Crystal & Space group & System & Functional & Ionization energy [eV] \\
\hline
hexagonal NaSnP & P6_3mc & (11-20) face, 9.8 Å film & DFT-PBEsol & 3.76 \\